| Formula | Symmetry | Case | Functional | Remark | Result | lab value |
|---|---|---|---|---|---|---|
| Nb2C | - | (100) film, about 11 Å thick | DFT (PBEsol) | - | work function 3.37 eV | - |
| monoclinic CuP<sub>2</sub> (copper diphosphide) | P2<sub>1</sub>/c | (110)-oriented surface, 3.5 Å thick film | r2SCAN meta-GGA | - | electron affinity 4.55 eV | - |
| Ag (silver) | - | - | WC | - | density of states within about 0.4 eV of the Fermi level 0.272 states/eV per atom; shear modulus (Hill average) 30.79 GPa; Young's modulus (Hill average) 85.20 GPa; elastic constant C11 139.4 GPa; elastic constant C12 112.9 GPa; elastic constant C44 53.62 GPa | shear modulus 28.6 GPa, Young's modulus 82.7 GPa (isotropic), C11 124 GPa (A1, single crystal, 298 K, adiabatic), C12 93 GPa (single crystal, 300 K), C44 46.1 GPa (A1, single crystal, 298 K, adiabatic) |
| trigonal Zn<sub>3</sub>SeTe<sub>2</sub> | P3m1 | neutral Te<sub>Se</sub>, 24-atom simulation cell, with respect to the elemental phases | PET-OMat-S (machine-learned potential) | - | formation energy 0.37 eV | - |
| cubic Mg<sub>4</sub>SnPbO<sub>8</sub> | F-43m | - | HSE06@PBE | doubtful | computed widest gap near the Fermi level 2.448 eV | - |
| Zn5S2Te3 | R3m | - | DFT (PBEsol) | - | hole mass (harmonic mean over directions) 0.198 m_e | - |
| A-lanthana(0001) | - | 6.2 Å thick film | PBE0@PBE | - | ionization potential 7.14 eV | - |
| rhombohedral YLuSc<sub>2</sub>O<sub>6</sub> | R3 | - | MACE-MPA-0 (machine-learned potential) | - | bulk modulus 156 GPa | - |
| chalcopyrite magnesium silicon arsenide | - | neutral Li<sub>i</sub>, 32-atom simulation cell, with respect to the elemental phases | SevenNet-l3i5 (machine-learned potential) | - | formation energy -0.38 eV | - |
| orthorhombic ordered Na<sub>0.5</sub>Li<sub>0.5</sub>H<sub>2</sub>OCl | Cmcm | - | SevenNet-0 (machine-learned potential) | doubtful: the cell and its end members may not have kept one structure | energy of mixing from LiH2OCl and NaH2OCl in the Cmcm structure 4.097 meV/atom | - |
| GeSn3Si2N8 | Pm | - | DFT (PBEsol) | - | volume 13.7 Å³ per atom | - |
| tetragonal TiNb(110) | I4<sub>1</sub>/amd | 4.6 Å thick film | DFT (PBE) | - | density of states within about 0.2 eV of the Fermi level 1.355 states/eV per atom | - |
| tetragonal NiCuAl<sub>2</sub>(110) | P4/mmm | 8.3 Å thick film | WC | doubtful: it includes the strain energy of another functional's geometry | surface energy 1.51 J/m² | - |
| tetragonal LaGeSn | I-4m2 | - | r2SCAN meta-GGA | - | formation energy -0.66 eV per atom | - |
| Al (aluminum) | - | - | DFT (PBE) | - | density of states within about 0.4 eV of the Fermi level 0.412 states/eV per atom; shear modulus (Hill average) 26.62 GPa; Young's modulus (Hill average) 71.63 GPa; elastic constant C11 105.4 GPa; elastic constant C12 62.99 GPa; elastic constant C44 31.00 GPa | shear modulus 26 GPa (typical value), Young's modulus 70 GPa (bulk), C11 108.2 GPa (fcc), C12 61.3 GPa (cubic, single crystal, 298 K), C44 28.5 GPa (fcc) |
| orthorhombic Mg<sub>3</sub>Se<sub>2</sub>S(010) | Cmc2<sub>1</sub> | 10.8 Å thick film | r2SCAN meta-GGA | doubtful: it includes the strain energy of another functional's geometry | surface energy 0.55 J/m² | - |
| cubic NbRu<sub>2</sub>Al | Fm-3m | - | r2SCAN meta-GGA | doubtful: it includes the strain energy of another functional's geometry | formation energy -0.72 eV per atom | - |
| rhombohedral C (carbon) | R-3m | neutral V<sub>C</sub> (site 1 of 2), 36-atom simulation cell, with respect to the elemental phases | MACE-MPA-0 (machine-learned potential) | doubtful: it includes the strain energy of another functional's geometry | formation energy 7.08 eV | - |
| triclinic Al<sub>5</sub>InAs<sub>3</sub>P<sub>3</sub> | P1 | - | DFT (PBEsol) | - | density 3.507 g/cm³; mean distance to the nearest neighbour 2.404 Å; lattice constant a 6.897 Å; lattice constant b 6.902 Å; lattice constant c 6.907 Å; mean distance from P to its 4 nearest neighbours 2.406 Å | - |
| monoclinic In<sub>3</sub>Ga<sub>4</sub>P<sub>5</sub>As<sub>2</sub> | Cm | neutral As<sub>Ga</sub> (site 2 of 4), 28-atom simulation cell, with respect to the elemental phases | r2SCAN meta-GGA | - | formation energy 2.51 eV | - |
| tetragonal InBi (indium bismuthide) | P4/nmm | (100)-oriented surface, 7.5 Å thick film | WC | - | density of states within about 0.2 eV of the Fermi level 0.576 states/eV per atom | - |
| fluorite-type cobalt disilicide | - | - | DFT (PBE) | - | density of states within about 0.4 eV of the Fermi level 0.350 states/eV per atom | - |
| niggliite (PtSn) | - | Au<sub>Pt</sub>, 1 out of 16 | DFT (PBEsol) | - | substitution energy 0.92 eV | - |
| monoclinic MoSSe | Cm | - | r2SCAN+D3(BJ) | - | mean spacing of the layers 6.343 Å | - |